DFT results

Formula & Case & Functional & Remark & Result \\
\hline
gaseous W(PF3) & name: (trifluorophosphine)tungsten & ωB97X-D3(BJ) & a ground state's spin is unsure & W-P distance 2.232 Å \\
gaseous W(PF3)⁺ & sextet, cation of: (trifluorophosphine)tungsten & ωB97X-D3(BJ) & - & W-P distance 2.409 Å \\
gaseous W(PF3)2 & name: bis(trifluorophosphine)tungsten & ωB97X-D3(BJ) & - & W-P distance (center to ligand) 2.208 Å; P-W-P angle 79 degrees \\